First-principles data

GaCl adsorbed on α-cristobalite SiO2(101) with 4.9 single silanols per nm², coverage 0.61 per nm², intact | HSE06-D3//r2SCAN+rVV10 (remark: the same calculation in r2SCAN+rVV10 missed its lab check) | adsorbate binding energy Eb (more negative = stronger binding): -0.76 eV